Compound	Symmetry	Case	Method	Remark	Result
VC	Fm-3m	boron hopping between interstitial positions, B2H6 and H2 partial pressures of 1 bar each, dilute-solution approximation, compound formation neglected	RPBE + harmonic transition-state theory on rescaled r²SCAN geometries and vibrations	not checked against measurements; run without spin, though r2SCAN would give the crystal moments	common logarithm of the permeability coefficient in atoms per metre per second at 100 °C -22.8; common logarithm of the permeability coefficient in atoms per metre per second at 400 °C -0.3
TiSi2	Fddd	iodine hopping between interstitial positions, at the energy minimum I displaces one Si and sits on its site, along [001], the direction of fastest diffusion (a ≤ b ≤ c), p(I2) = 1 bar, dilute-limit approximation, compound formation neglected	r²SCAN+rVV10 + harmonic transition-state theory on rescaled r²SCAN geometries and vibrations	not checked against measurements; the small cell strains the interstitial, raising its energy; the small cell strains the saddle, raising its energy; one saddle of the network is mostly a move of host atoms, with an assumed prefactor; one hop wasn't confirmed by a DFT saddle, so a barrier may be higher	common logarithm of the permeability coefficient in atoms per metre per second at 100 °C -86.2; common logarithm of the permeability coefficient in atoms per metre per second at 400 °C -40.1; common logarithm of the permeability coefficient in atoms per metre per second at 800 °C -18.6
HfN	Fm-3m	phosphorus hopping between interstitial positions, ground state P on a N site with the N atom pushed out, 1 bar each of PH3 and H2, dilute limit, no compound formation	r²SCAN+rVV10 + harmonic transition-state theory on rescaled r²SCAN geometries and vibrations	not checked against measurements; the small cell strains the interstitial, raising its energy; the small cell strains the saddle, raising its energy	common logarithm of the permeability coefficient in atoms per metre per second at 100 °C -102.4; common logarithm of the permeability coefficient in atoms per metre per second at 400 °C -46.4; common logarithm of the permeability coefficient in atoms per metre per second at 800 °C -20.2
Au	Fm-3m	nitrogen hopping between interstitial positions, NH3 and H2 partial pressures of 1 bar each, dilute-solution approximation, compound formation neglected	RPBE + harmonic transition-state theory on rescaled r²SCAN geometries and vibrations	the same calculation in r2SCAN missed its lab check on diffusivities	common logarithm of the permeability coefficient in atoms per metre per second at 100 °C -46.0; common logarithm of the permeability coefficient in atoms per metre per second at 400 °C -14.7; common logarithm of the permeability coefficient in atoms per metre per second at 800 °C 0.0
IrO2	P42/mnm	sulfur hopping between interstitial positions, in its stable configuration S displaces O and occupies its site, along [001], where diffusion is fastest, H2S and H2 partial pressures of 1 bar each, dilute limit assumed, compound formation neglected	r²SCAN+rVV10 + harmonic transition-state theory on rescaled r²SCAN geometries and vibrations	not checked against measurements	common logarithm of the permeability coefficient in atoms per metre per second at 100 °C -56.9; common logarithm of the permeability coefficient in atoms per metre per second at 400 °C -22.8; common logarithm of the permeability coefficient in atoms per metre per second at 800 °C -6.9